Calculated properties

Crystal	Symmetry	System	Functional	Remark	Isotropic component of the ¹⁷⁷Hf hyperfine tensor [MHz]	b(¹⁷⁷Hf) in A∥ = a + 2b [MHz]
monoclinic HfO2	P21/c	N on O's site next to interstitial F, charge -1, spin 1/2, on the O site with 3 Hf at a mean 2.08 Å, about C1 symmetry, nucleus: Hf with 6 O at 2.07 to 2.31 Å, 1 N at 2.10 Å and 1 F at 2.25 Å, 2.1 Å from the atom with the most spin	r2SCAN on HSE06 geometries	this charge is never the stable one; the isotropic part lacks core polarization	1.42	2.26